Crystal, Symmetry, Case, Theory, Remark, Result
Hf2 Rh1 Zr1, P4/mmm, -, DFT (r2SCAN), -, density of states within about 0.4 eV of the Fermi level 0.937 states/eV per atom
Ag1 Ga1 S1 Te1, Cc, "substitutional Zn on the Ga site, 1 in 8", r²SCAN+SOC, doubtful: it includes the strain energy of another functional's geometry, substitution energy 0.5 eV
Mg3Pd4In2, P-3m1, "Sn substituting for In, 1 in 8", PET-OMat-S (machine-learned potential), -, substitution energy 0.0 eV
Hf2 S8 Sn1 Zr1, C2/m, "atomically thin sheet, 1 layer", DFT (LDA), -, hole mass (harmonic mean over directions) 0.322 m_e
Cd1 F6 Ni1, R3̄, "substitutional Ag on the Cd site, 1 in 4", vdW-DF2, -, reflectance at 589 nm 21.11 %; refractive index at 589 nm 2.195; extinction coefficient at 589 nm 0.960; refractive index at 193 nm 1.172; extinction coefficient at 193 nm 0.447
La1 O3 Sc1, P6̄m2, "neutral La vacancy, 45-atom cell, from the pure elements", DFT-PBEsol, -, formation energy 8.8 eV
AuCu5Ga2, I4/mmm, "Ni substituting for Cu (next to 8 Cu and 4 Ga), 1 in 20", HSE12, -, density of states within about 0.4 eV of the Fermi level 0.215 states/eV per atom
Li3PS3O, Cm, -, DFT-PBEsol, -, hole mass (harmonic mean over directions) 1.217 m_e; shear modulus (Hill average) 16.63 GPa; Young's modulus (Hill average) 43.08 GPa; highest zone-centre vibration of the computed cell 901.3 cm⁻¹; Poisson's ratio (Hill average) 0.295; longitudinal speed of sound in a polycrystal 5.302 km/s